Ba8Au2P2TeSeS2 (Pm) by HSE06 -> average distance d_avg from Se to the 6 nearest atoms 3.245 angstrom, average distance d_avg from Te to the 6 nearest atoms 3.529 angstrom
intermetallic LaRhGa (P4/nmm), (100)-oriented surface, 8.6 Å film by PBEsol+DMFT -> largest long-lived d-shell local moment in the paramagnetic state 0.041 μB, maximum instantaneous local moment of a d shell 1.203 μB, ratio of the quasiparticle effective mass to the band mass 1.024
Cd4SnSe5 (I4/mmm), (100) surface, 8.0 Å film by r2SCAN -> specific surface energy 0.32 J/m^2
anti-ThCr2Si2-type Gd2BiO2, Ta-for-Gd substitution, 10% Ta by MGGAC -> density of electronic states g(E) within roughly 0.4 eV on either side of the Fermi level 0.224 states/eV per atom, DOS spin polarization near EF 2.83 %, net spin magnetization integrated over the cell 63.02 μB, maximum spin magnetic moment on a single atom 6.798 μB
intermetallic ScPt2In (P4/mmm) by HSE06 -> calculated energy band gap 0.00 eV
BaSrAl4O8 (barium strontium aluminum oxide) (Imm2) by PBEsol -> a-axis length 8.310 angstrom, unit-cell parameter b 9.086 angstrom, unit cell dimension c 5.079 angstrom
intermetallic Au2Ag7 (P-31m), In-for-Ag substitution (next to 10 Ag and 2 Au), 1 in 21 by r2SCAN -> a-axis length 5.047 angstrom, unit cell dimension c 7.131 angstrom, mean dopant-site bond length (CN = 12) 2.929 angstrom, ΔV/V (per-atom volumes) 1.060 %
CaIr2GaSi (calcium iridium gallium silicide) (P4/nmm), (100)-oriented surface, 8.2 Å film by HSE06 -> calculated energy band gap 0.00 eV
LiRuO3 (lithium ruthenium oxide) (Pnma), (001)-oriented surface, 10.0 Å film by r2SCAN+D3(BJ)-ATM -> density of electronic states g(E) within roughly 0.2 eV on either side of the Fermi level 0.464 states/eV per atom
intermetallic Mo3Ag (Cmmm), (010)-oriented surface, 8.7 Å film by r2SCAN -> density of electronic states g(E) within roughly 0.2 eV on either side of the Fermi level 0.778 states/eV per atom
InAl2BP4 (R3m), neutral B monovacancy, 32-atom cell by r2SCAN -> mean radial shift ⟨Δr⟩ of the defect's first neighbours (negative if inward) -0.339 angstrom, maximum host-atom displacement 0.376 angstrom
Ca3V2O8 (calcium vanadium oxide) (C2/m), Pd-for-Ca substitution (site 1 of 2), 1 in 12 by PBEsol+DMFT -> largest long-lived d-shell local moment in the paramagnetic state 1.666 μB, maximum instantaneous local moment of a d shell 1.759 μB